yttrium manganese iron oxide (YMnFeO$_{5}$) [Pbam, no. 55]
functional: r2SCAN+U shifted to the HSE06 gap
refractive index at 589 nm (along a): 2.25
refractive index at 589 nm (along b): 2.46
refractive index at 589 nm (along c): 2.38

Ca5Mn8O13 [R3m]
functional: r2SCAN+U shifted to the HSE06 gap
refractive index at 589 nm (across c): 2.03
refractive index at 589 nm (along c): 2.01

ruthenium arsenide (RuAs$_{4}$) [P$\bar{1}$, no. 2]
functional: r2SCAN shifted to the HSE06 gap
refractive index at 589 nm (at 37° from b): 4.66
refractive index at 589 nm (at 27° from a): 5.07
refractive index at 589 nm (at 21° from c): 5.43

Cs2NbF6 [Cmcm]
functional: r2SCAN shifted to the HSE06 gap
refractive index at 589 nm (along a): 1.55
refractive index at 589 nm (along b): 1.55
refractive index at 589 nm (along c): 1.54

RbCaUCl6 [P-31c]
functional: r2SCAN+U shifted to the HSE06 gap
refractive index at 589 nm (across c): 1.67
refractive index at 589 nm (along c): 1.64

calcium zinc bismuth antimonide (Ca$_{2}$ZnBiSb) [Cmc2$_{1}$, no. 36]
functional: r2SCAN+rVV10 shifted to the HSE06 gap
refractive index at 589 nm (along a): 4.72
refractive index at 589 nm (along b): 4.55
refractive index at 589 nm (along c): 4.20

KAl$_{2}$O$_{2}$(PO$_{4}$) [C2/c, no. 15]
functional: r2SCAN shifted to the HSE06 gap
refractive index at 589 nm (at 6° from a): 1.57
refractive index at 589 nm (along b): 1.58
refractive index at 589 nm (nearly perpendicular to the ab plane): 1.59

orthorhombic Li3RuCl8 [C222, No. 21]
functional: r2SCAN shifted to the HSE06 gap
refractive index at 589 nm (along a): 2.49
refractive index at 589 nm (along b): 2.02
refractive index at 589 nm (along c): 1.15

sodium iron indium fluoride (NaFeInF$_{6}$) [P4$_{2}$nm, no. 102]
functional: r2SCAN+U shifted to the HSE06 gap
refractive index at 589 nm (across c): 1.48
refractive index at 589 nm (along c): 1.50

NaLiTeSe$_{3}$ [P2$_{1}$/m, no. 11]
functional: r2SCAN+rVV10 shifted to the HSE06 gap
refractive index at 589 nm (at 34° from c): 3.60
refractive index at 589 nm (at 47° from a): 3.95
refractive index at 589 nm (along b): 4.41

sodium iron chloride (NaFeCl$_{14}$) [P1, no. 1]
functional: r2SCAN+rVV10 shifted to the HSE06 gap
refractive index at 589 nm (at 40° from a): 2.38
refractive index at 589 nm (at 35° from c): 2.46
refractive index at 589 nm (at 53° from a): 2.93

AuCr(SO$_{4}$)$_{2}$ [C2/m, no. 12]
functional: r2SCAN+U shifted to the HSE06 gap
refractive index at 589 nm (at 40° from a): 1.77
refractive index at 589 nm (at 6° from b): 1.78
refractive index at 589 nm (at 50° from c): 1.83

BaInSiH [P3m1, no. 156]
functional: r2SCAN shifted to the HSE06 gap
refractive index at 589 nm (across c): 4.66
refractive index at 589 nm (along c): 3.69

NaHg2AlF8 [C2/m]
functional: r2SCAN shifted to the HSE06 gap
refractive index at 589 nm (at 23° from a): 1.54
refractive index at 589 nm (along b): 1.54
refractive index at 589 nm (at 26° from c): 1.59

mercury beryllium oxide (HgBeO$_{2}$) [I$\bar{4}$2d, no. 122]
functional: r2SCAN shifted to the HSE06 gap
refractive index at 589 nm (across c): 2.74
refractive index at 589 nm (along c): 2.36

KAl$_{3}$(SO$_{4}$)$_{2}$(OH)$_{6}$ [R$\bar{3}$m, no. 166]
functional: r2SCAN shifted to the HSE06 gap
refractive index at 589 nm (across c): 1.59
refractive index at 589 nm (along c): 1.60

C$_{14}$H$_{10}$Cl$_{4}$ [P2$_{1}$, no. 4]
functional: r2SCAN+rVV10 shifted to the HSE06 gap
refractive index at 589 nm (along b): 1.82
refractive index at 589 nm (at 11° from c): 1.83
refractive index at 589 nm (at 27° from a): 1.86

K$_{2}$Fe(SO$_{4}$)$_{2}$·2H$_{2}$O [P$\bar{1}$, no. 2]
functional: r2SCAN+U shifted to the HSE06 gap
refractive index at 589 nm (at 20° from c): 1.57
refractive index at 589 nm (at 60° from b): 1.59
refractive index at 589 nm (at 25° from a): 1.60

potassium bismuth copper sulfide (KBi$_{2}$CuS$_{4}$) [Cmc2$_{1}$, no. 36]
functional: r2SCAN shifted to the HSE06 gap + spin-orbit coupling
refractive index at 589 nm (along a): 3.98
refractive index at 589 nm (along b): 3.83
refractive index at 589 nm (along c): 4.04

tungsten tetrachloride oxide [I4, no. 79]
functional: r2SCAN+rVV10 shifted to the HSE06 gap
refractive index at 589 nm (across c): 2.56
refractive index at 589 nm (along c): 2.12

Sr2CuF6 [Cmce]
functional: r2SCAN shifted to the HSE06 gap
refractive index at 589 nm (along a): 1.46
refractive index at 589 nm (along b): 1.45
refractive index at 589 nm (along c): 1.45

rubidium promethium erbium sulfide (Rb$_{3}$PmEr$_{2}$S$_{6}$) [C2/m, no. 12]
functional: r2SCAN+rVV10 shifted to the HSE06 gap
refractive index at 589 nm (perpendicular to the ab plane): 2.17
refractive index at 589 nm (along b): 2.29
refractive index at 589 nm (along a): 2.29

BaTi(AsO$_{4}$)$_{2}$ [P$\bar{3}$, no. 147]
functional: r2SCAN shifted to the HSE06 gap
refractive index at 589 nm (across c): 1.89
refractive index at 589 nm (along c): 1.90

Cs2LaBiS4 [P2/m]
functional: r2SCAN shifted to the HSE06 gap + spin-orbit coupling
refractive index at 589 nm (nearly perpendicular to the ab plane): 2.58
refractive index at 589 nm (at 5° from a): 2.80
refractive index at 589 nm (along b): 2.87

Rb2InBr3 [C2/c]
functional: r2SCAN+rVV10 shifted to the HSE06 gap
refractive index at 589 nm (at 47° from a): 1.90
refractive index at 589 nm (at 29° from c): 1.90
refractive index at 589 nm (along b): 1.97

orthorhombic Ba4PdTaO8 [Cmmm, No. 65]
functional: r2SCAN shifted to the HSE06 gap
refractive index at 589 nm (along a): 2.56
refractive index at 589 nm (along b): 2.26
refractive index at 589 nm (along c): 2.55

thorium tritelluride [P2$_{1}$/m, no. 11]
functional: r2SCAN+rVV10 shifted to the HSE06 gap
refractive index at 589 nm (nearly perpendicular to the ab plane): 3.10
refractive index at 589 nm (along b): 3.40
refractive index at 589 nm (at 4° from a): 4.48

Rb6Zn2O5 [C2/m]
functional: r2SCAN shifted to the HSE06 gap
refractive index at 589 nm (at 42° from c): 1.73
refractive index at 589 nm (along b): 1.82
refractive index at 589 nm (at 42° from a): 1.84

magnesium nickel fluoride (MgNi$_{2}$F$_{6}$) [P$\bar{3}$1m, no. 162]
functional: r2SCAN+U shifted to the HSE06 gap
refractive index at 589 nm (across c): 1.52
refractive index at 589 nm (along c): 1.50

CeTiO3Cl [C2/m]
functional: r2SCAN+U shifted to the HSE06 gap
refractive index at 589 nm (at 51° from a): 2.01
refractive index at 589 nm (along b): 2.02
refractive index at 589 nm (at 34° from c): 2.08

MnTaO4 [P-1]
functional: r2SCAN+U shifted to the HSE06 gap
refractive index at 589 nm (at 35° from c): 2.12
refractive index at 589 nm (at 29° from a): 2.38
refractive index at 589 nm (at 27° from b): 2.44

manganese chromium vanadium oxide (MnCrV$_{4}$O$_{12}$) [P1, no. 1]
functional: r2SCAN+U shifted to the HSE06 gap
refractive index at 589 nm (at 35° from b): 2.23
refractive index at 589 nm (at 37° from a): 2.34
refractive index at 589 nm (at 19° from c): 2.57